Computed values

Formula & Symmetry & System & Method & Result \\
\hline
Mn₃Fe₃Si₂B & P6̄2m, hexagonal & double counting: fixed, bands: r2scan, kelvin: 600 & r2SCAN+DMFT at 600 K with a fixed double counting, paramagnetic & Eg (DMFT, paramagnetic) 0.0 eV; local magnetic moment at long times in dynamical mean-field theory 1.45 Bohr magnetons; DMFT instantaneous local magnetic moment 2.35 Bohr magnetons \\
Fe₇CoRh₆ & R3̄, rhombohedral & double counting: fixed, bands: r2scan, kelvin: 600 & r2SCAN+DMFT at 600 K with a fixed double counting, paramagnetic & Eg (DMFT, paramagnetic) 0.0 eV; maximum persistent local moment μ_loc (one Cartesian component, paramagnetic DMFT) 2.74 Bohr magnetons; maximum instantaneous local moment along a single axis (DMFT) 2.92 Bohr magnetons \\
Ti9N & R-3m & u: 3.7, double counting: fixed, bands: pbesol, kelvin: 600 & PBEsol+DMFT at 600 K with U = 3.7 eV and a fixed double counting, paramagnetic & Eg (DMFT, paramagnetic) 0.0 eV; mass enhancement m*/m from DFT+DMFT 1.24; γ_DMFT per f.u. 43.9 mJ/(mol K²); maximum persistent local moment μ_loc (one Cartesian component, paramagnetic DMFT) 0.27 Bohr magnetons; maximum instantaneous local moment along a single axis (DMFT) 1.70 Bohr magnetons \\
FeNi₂Sn₃ & Cmmm, orthorhombic & double counting: fixed, bands: pbesol, kelvin: 600 & PBEsol+DMFT at 600 K with a fixed double counting, paramagnetic & Eg (DMFT, paramagnetic) 0.0 eV; mass enhancement m*/m from DFT+DMFT 1.66; γ_DMFT per f.u. 15.0 mJ/(mol K²); maximum persistent local moment μ_loc (one Cartesian component, paramagnetic DMFT) 0.81 Bohr magnetons; maximum instantaneous local moment along a single axis (DMFT) 1.93 Bohr magnetons \\
NiPt₂Zn & P4/mmm, tetragonal & double counting: fixed, kelvin: 600 & PBEsol+DMFT at 600 K with a fixed double counting, paramagnetic & Eg (DMFT, paramagnetic) 0.0 eV; mass enhancement m*/m from DFT+DMFT 1.60; γ_DMFT per f.u. 16.4 mJ/(mol K²); maximum persistent local moment μ_loc (one Cartesian component, paramagnetic DMFT) 0.30 Bohr magnetons; maximum instantaneous local moment along a single axis (DMFT) 1.04 Bohr magnetons \\
MgNb4FeGa18 & Cmmm & double counting: fixed, bands: r2scan, kelvin: 600 & r2SCAN+DMFT at 600 K with a fixed double counting, paramagnetic & Eg (DMFT, paramagnetic) 0.0 eV; maximum persistent local moment μ_loc (one Cartesian component, paramagnetic DMFT) 1.70 Bohr magnetons; maximum instantaneous local moment along a single axis (DMFT) 2.29 Bohr magnetons \\
Fe5GeSi4 & P212121 & - & PBEsol+DMFT at 600 K with a fixed double counting, paramagnetic & Eg (DMFT, paramagnetic) 0.0 eV; mass enhancement m*/m from DFT+DMFT 1.67; γ_DMFT per f.u. 38.9 mJ/(mol K²); maximum instantaneous local moment along a single axis (DMFT) 1.74 Bohr magnetons; maximum persistent local moment μ_loc (one Cartesian component, paramagnetic DMFT) 0.56 Bohr magnetons \\
Co₂PdPtGe₂ & P2₁/m, monoclinic & - & r2SCAN+DMFT at 600 K with a fixed double counting, paramagnetic & Eg (DMFT, paramagnetic) 0.0 eV; mass enhancement m*/m from DFT+DMFT 1.46; γ_DMFT per f.u. 16.0 mJ/(mol K²); maximum instantaneous local moment along a single axis (DMFT) 1.39 Bohr magnetons; maximum persistent local moment μ_loc (one Cartesian component, paramagnetic DMFT) 0.31 Bohr magnetons \\